| Compound | Space group | System | Theory | Shortest Mg–Se separation, defect charge +2 [Å] | Shortest Mg–Se separation, defect charge 0 [Å] |
|---|---|---|---|---|---|
| As2Se3 | C2/m | interstitial Mg | r2SCAN+rVV10 | 2.67 | 2.54 |